Computed values

HSE06 predicts that tetragonal O$_{8}$SiZr$_{3}$ (I-42m) has a computed E$_{gap}$ of 5.70 eV.
r2SCAN+rVV10 predicts that rhombohedral GaHgSbTe (R3m) has a Debye-averaged speed of sound of 2.00 km s⁻¹, a highest acoustic velocity v$_{max}$ over all propagation directions of 3.78 km s⁻¹, a slowest speed of sound in any crystal direction of 1.45 km s⁻¹, a polycrystalline acoustic impedance of 23.2 MRayl and a Cahill's glass limit of the phonon thermal conductivity at 300 K of 0.38 W/mK.
Boltzmann equation in PBEsol predicts that pseudowollastonite-type SrGeO3 (C2/c) (temperature: 300) has a directionally averaged lattice thermal conductivity κ$_{l}$ at 300 K from the phonon BTE with PBEsol force constants of 1.89 W/mK, a smallest eigenvalue of κ$_{lat}$ (PBEsol, phonon BTE, T = 300 K) of 1.63 W/mK, a PBEsol-BTE phonon thermal conductivity anisotropy factor (maximum/minimum) at T = 300 K of 1.47, a PBEsol-BTE average phonon linewidth normalized by frequency at 300 K of 4.70 % and a fraction of lattice thermal conductivity due to wave-like tunneling at 300 K from the Boltzmann transport equation with PBEsol of 21.00 %.
r2SCAN gives rhombohedral CNTh$_{2}$ (R-3m) a Drude plasma frequency calculated with r2SCAN of 4.84 eV, a r2SCAN square-wire resistivity ρ (w = 8 nm, T = 300 K) of 41.4 μΩ-cm, a Ziman resistivity ρ$_{e}$-ph at T = 77 K (r²SCAN) of 2.39 μΩ-cm, a Drude relaxation time at 300 K (r2SCAN) of 8.0 fs, a temperature coefficient of the phonon-limited resistivity at 300 K in r2SCAN of 0.413 % per K and a maximum-to-minimum directional resistivity ratio from the r²SCAN functional of 1.23.